Simulation summary

B2GP-PLYP-D3(BJ)//ωB97X-D3(BJ) gives gaseous MnCp(CO)(PF3)⁺ (quartet, cation of: carbonyl(cyclopentadienyl)(trifluorophosphine)manganese) (remark: a ground state's spin is unsure) a ΔE_elec(sextet − quartet) of 0.12 eV.